Calculated properties

[r2SCAN] Sr2Pt4Si2As in I-4m2 (remark: metallic, and in good metals electrons carry most of the heat): ratio of bulk modulus to shear modulus = 2.62, v_l = 4.12 km/s, v_t = 2.07 km/s, average speed of sound = 2.33 km/s, T_Debye = 256 K, minimum lattice thermal conductivity κ_min = 0.63 W/m·K
[r2SCAN] SrCaCu2F8 in I-4: formation energy per atom = -2.98 eV per atom
[r2SCAN] Ag2Au2Al in Cmc21: mean Bader basin volume V_Bader of Ag = 17.0 Å³, mean Bader basin volume V_Bader of Au = 22.4 Å³, mean Bader basin volume V_Bader of Al = 7.9 Å³
[HSE06] C22H27CoO6Ti in P1: calculated direct gap E_g^dir = 3.21 eV, calculated band gap with SOC = 3.21 eV
[r2SCAN] Y3Ag2Al7 in R-3m: L* (CIELAB colour) = 81, CIELAB a* (+ red, − green) = 0.00, b* (CIELAB color) = 0.00, chroma C* = 0.00
[r2SCAN] Rb2NaEuF6 in I4/m: mean Bader basin volume V_Bader of Rb = 25.9 Å³, mean Bader basin volume V_Bader of Na = 7.9 Å³, mean Bader basin volume V_Bader of Eu = 14.8 Å³, mean Bader basin volume V_Bader of F = 17.1 Å³
[r2SCAN] RuAl3 in P42/mnm: EFG V_zz (Ru) = -2.60 ×10²¹ V/m², EFG asymmetry parameter η at the Ru site = 0.86, absolute value of eQV_zz/h at the ruthenium nucleus = 28.9 MHz, highest-frequency Ru NQR line = 7.81 MHz
[r2SCAN] C8H12NNaO10 in P-1: r²SCAN energy gap without spin-orbit interaction = 2.73 eV
[r2SCAN] CaNiCu2 in R-3m: ε″ (interband, 0.5 eV) = 86, ε″ (interband, 0.75 eV) = 48, ε″ (interband, 1 eV) = 34, ε″ (interband, 1.25 eV) = 24, ε″ (interband, 1.5 eV) = 19, ε″ (interband, 2 eV) = 16
[HSE06] CeBiNSe2 in P4/nmm: calculated direct gap E_g^dir = 1.01 eV, calculated band gap with SOC = 0.36 eV, calculated lowest direct bandgap including spin-orbit interaction = 0.36 eV
[r2SCAN] V5MoRh2 in Amm2: volume per atom = 13.6 Å3/atom
[r2SCAN] Ca2PtScO6 in P21/c: plasma frequency ω_p = 1.19 eV, √⟨v_F²⟩ = 1.22 ×10⁵ m/s, product of electrical resistivity ρ and carrier mean free path λ = 46.6 ×10⁻¹⁶ Ω m², minimum plasma energy ħω_p = 1.05 eV, maximum plasma frequency = 1.31 eV, resistivity × MFP along the best axis = 42.0 ×10⁻¹⁶ Ω m²
[r2SCAN shifted to the HSE06 gap] Ga5P3Te2S in Pmm2: a-axis refractive index at 589 nm = 3.30, refractive index n_b at 589 nm = 3.34, index of refraction along c at a wavelength of 589 nm = 3.32
[r2SCAN] Ce4NS3Cl3 in Cmc21: EFG V_zz (N) = 1.15 ×10²¹ V/m², EFG asymmetry parameter η at the N site = 0.15, absolute value of eQV_zz/h at the nitrogen nucleus = 0.569 MHz, highest-frequency N NQR line = 0.449 MHz
[r2SCAN+rVV10] C16H32Cl2Ga2N2O2 in P-1: energy separation ΔE to the next valence band = 0.13 eV
[r2SCAN] Ir2TiSi in Cmcm (remark: metallic, and in good metals electrons carry most of the heat): ratio of bulk modulus to shear modulus = 2.50, v_l = 5.32 km/s, v_t = 2.71 km/s, average speed of sound = 3.04 km/s, T_Debye = 374 K, minimum lattice thermal conductivity κ_min = 1.0 W/m·K